DFT results

With PBEsol, we obtain for a sheet of In2SeS (remark: doubtful) an ionization potential (IP) of 6.08 eV.
Calculations on a two-dimensional (2D) nanosheet of CrNbS₄ with PBEsol (remark: not the ground state) yield a net magnetization of 0.45 μ_B/atom.
Calculations on ordered Ga₀.₅Al₀.₅As₀.₅Sb₀.₅ [P3m1] with optB88-vdW yield an elastic constant C44 of 26.59 GPa.
Calculations on ordered Hg₀.₇₅Zn₀.₂₅S₀.₂₅Se₀.₇₅ [R3m] with Stillinger-Weber (force field) yield a V/N of 26.0 Å^3/atom.
Calculations on B₃PSb₂ [P3m1] with AM05 yield a calculated band gap of 0.48 eV.
Calculations on WSSe [R3m] with PBE+D3(BJ) yield an elastic constant C33 of 62.59 GPa, an elastic constant C44 of 23.98 GPa and a ν_VRH of 0.198.
With PBEsol, we obtain for Ca₂ScSbO₆ [I4/m] (on the lattice of Ca2ScVO6) an average nearest-neighbor distance ⟨dNN⟩ of 2.031 Å and an average nearest-neighbor distance at the 6-coordinate Sb site of 1.942 Å.
Calculations on ordered ZnSi₀.₅Ge₀.₅Sb₂ [Pc] with r2SCAN yield a V/N of 28.0 Å^3/atom.